amorphous InGaZnO4 (cooled at 3 K/ps), Ga atom (bonded to 5 O at 1.87 to 2.09 Å), defect-free, quenched sample 3 by r2SCAN with semicore states (remark: such values missed their lab check; a learned potential made the glass) → quadrupole coupling C_Q of ⁷¹Ga -8.0 MHz
Ga2O3 in the amorphous state, Ga atom (bonded to 5 O at 1.83 to 2.26 Å), quenched sample no. 4, free of defects by r2SCAN (remark: such values missed their lab check; a learned potential made the glass) → quadrupole coupling C_Q of ⁷¹Ga -17.6 MHz, field-gradient asymmetry η 0.83
amorphous Ga-Zn oxide (Ga:Zn = 2:1), Ga atom (bonded to 5 O; 3.85 Å from the defect) at an O vacancy holding one H (charge -1; as H on metal; the missing O was bonded to 2 Ga and 2 Zn; nearest metals Ga at 1.1 Å, Ga at 1.7 Å, Zn at 2.5 Å, Ga at 3.2 Å and Zn at 3.4 Å) by HSE06 on r2SCAN geometries (remark: such values missed their lab check; a learned potential made the glass; metals trap two of the electrons, and in HSE06 such forms are almost never as stable as charge +1; includes a lasting rearrangement of the glass; the sign means little, as η is near 1) → quadrupole coupling C_Q of ⁷¹Ga 6.4 MHz
amorphous phase of In-Ga-Zn-O with 1:3:2 cation stoichiometry, Ga atom (bonded to 4 O at 1.82 to 1.92 Å), quenched sample no. 7, free of defects by r2SCAN with semicore states (remark: such values missed their lab check; a learned potential made the glass) → quadrupole coupling C_Q of ⁷¹Ga 22.2 MHz